Simulation summary

Q: What does r2SCAN give for ordered ReSe0.5Te1.5 [P3m1, trigonal] (remark: doubtful)?
A: The net spin moment is 0.30 Bohr magnetons per atom.

Task: estimate the PET-OMat-S (machine-learned potential) result for GaY3N4 [P-43m, cubic].
Answer: lowest optical-branch frequency at the BZ center (negative for an imaginary mode) 141.8 1/cm